Calculated properties

crystal; case; theory; remark; Hill bulk modulus [GPa]; Hill shear modulus [GPa]
polar orthorhombic (Pca21) HfO2 with Si on 3.12% of the cation sites and Ce on 3.12% of the cation sites; stress-free, one quasi-random Hf30SiCeO64 cell; LDA; "not checked against measurements; uncertain, as one strain is very soft"; 227; 110
polar orthorhombic (Pca21) Hf0.5Zr0.5O2 with Al on 6.25% of the cation sites and P on 6.25% of the cation sites; stress-free, one quasi-random Hf14Zr14Al2P2O64 cell; LDA; "not checked against measurements; uncertain, as one strain is very soft"; 200; 90